DFT results

## gas-phase dissociative electron attachment e⁻ + TiCpH3 → TiCpH2⁻ + H
B2GP-PLYP-D3(BJ)//ωB97X-D3(BJ) results
remark: not checked against measurements
thermodynamic energy threshold E_thr at 0 K: 1.59 eV

## Σ73 (1 1 12)[1-10] symmetric tilt grain boundary in bcc Mo
r²SCAN results
remark: may depend on the cell's size
minimum Mo–Mo separation: 2.40 Å

## a-Si3N4 slab terminated by NH2 (4.3 nm⁻²) and NH (4.3 nm⁻²), reaction N-H* + WF6 → N-WF5* + HF at a full inhibitor layer of acetic acid (bound by AcOH + NH2* → C2H3O2* + NH3; 4.3 per nm²), less one molecule per cell,, A = 1.16 nm², P = 10 Pa
transition-state theory on rev-vdW-DF2//r2SCAN+rVV10 results
remark: not checked against measurements; its edge-sharing tetrahedra may be unusually reactive; one patch of a glass that a learned potential made; the slab has a lower form; with estimated vibrations
Arrhenius Ea of the reaction from the adsorbed state at 400 °C: 1.17 eV
log10(k/s⁻¹) from the adsorbed state at 400 °C: 4.5
log10 of the reverse rate constant in s⁻¹ at 400 °C: 2.0
Arrhenius activation energy for product desorption into the gas phase at 400 °C: 0.52 eV
log10 of the desorption rate constant of the gaseous product in s⁻¹ at 400 °C: 11.4
log10 of the reaction probability per impingement at T = 400 °C: -9.4

## splitting of a free C2H5I molecule into neutral CH2ICH2 and H fragments, parent molecule: iodoethane
B2GP-PLYP-D3(BJ)//ωB97X-D3(BJ) results
remark: not checked against measurements
energy required to break the bond at T = 0 K: 3.99 eV